DFT results

## NaBiO3 in Cmcm, gap: HSE06, wavelength: 589, thickness: 500
r2SCAN meta-GGA results
calculated Kane energy E_P of the lowest direct interband transition: 0.39 eV

## hexagonal Al3BC3 in P6_3/mmc, No. 194, gap: HSE06, wavelength: 589, thickness: 500
r2SCAN meta-GGA results
calculated Kane energy E_P of the lowest direct interband transition: 0.07 eV

## Be2PoTe in P3m1, gap: HSE06, wavelength: 589, thickness: 500
r²SCAN+rVV10 results
calculated Kane energy E_P of the lowest direct interband transition: 3.40 eV

## tetragonal Ca3BN3 in P4/mmm, No. 123, gap: HSE06, wavelength: 589, thickness: 500
r2SCAN meta-GGA results
calculated Kane energy E_P of the lowest direct interband transition: 0.07 eV

## orthorhombic CuBa2O2I in Pmmn, No. 59, gap: HSE06, wavelength: 589, thickness: 500
r²SCAN+rVV10 results
calculated Kane energy E_P of the lowest direct interband transition: 0.02 eV

## orthorhombic BeZnO2 in Pna2_1, No. 33, gap: HSE06, wavelength: 589, thickness: 500
r2SCAN meta-GGA results
calculated Kane energy E_P of the lowest direct interband transition: 1.78 eV